Computed values

| compound | symmetry | theory | result | measured |
|---|---|---|---|---|
| NpPo | No. 166 | r2SCAN+rVV10 | wavelength (dip in reflectance) 430 nm; reflectance (dip in reflectance) 23 % | - |
| Zn₂MnPd₂O₈ | No. 12 | r²SCAN | distance to the next valence band of its spin 0.01 eV | - |
| Rh₄AsP | No. 166 | r²SCAN | colour CIELAB (L*) 76; colour CIELAB (a*) -5; colour CIELAB (b*) 3; colour CIELAB (C*) 6 | - |
| La10Si8O3 | P6/mmm | r²SCAN | resistivity times mean free path along worst axis 41.2 ×10⁻¹⁶ Ω m² | - |
| RaPbSn | No. 156 | r2SCAN shifted to the HSE06 gap | refractive index at 589 nm (across c) 4.32; refractive index at 589 nm (along c) 3.55 | - |
| Mg₄RhPd₂ | No. 65 | r²SCAN | unscreened plasma energy of free electrons 4.98 eV; least unscreened plasma energy over polarisations 4.67 eV; plasmonic quality −ε1/ε2 at 633 nm 0.80; sunlight absorbed by an opaque piece 31 %; daylight through a 10 nm film 34 %; width of hyperbolic range 0.00 eV | - |
| Co₄Ni₅ | No. 139 | r²SCAN | colour CIELAB (L*) 85; colour CIELAB (a*) 1; colour CIELAB (b*) 1; colour CIELAB (C*) 1 | - |
| Ba2VO3F | Pmmn | r2SCAN+U | mean electron effective mass 3.70 electron masses | - |
| Nb₂FeSi₂ | No. 12 | r²SCAN | states at the Fermi level per eV per atom of its element (Nb 4d) 0.68; states at the Fermi level per eV per atom of its element (Fe 3d) 0.87; states at the Fermi level per eV per atom of its element (Si 3p) 0.072 | - |
| Rh5CuAl4 | P4/mmm | r²SCAN | states at the Fermi level 0.29 per eV per atom | - |
| BaBi₅ | No. 65 | r2SCAN+rVV10 | reflectance (450 nm) 70 %; reflectance (550 nm) 68 %; reflectance (633 nm) 68 %; reflectance (650 nm) 67 % | - |
| Nb₃Ir | No. 223 | r²SCAN | shear modulus 111 GPa; Young's modulus 287 GPa; Poisson ratio 0.30; density 11.5 g/cm³; hydrostatic bulk modulus 234 GPa; universal anisotropy index 0.50 | density = 11.52 g/cm³ |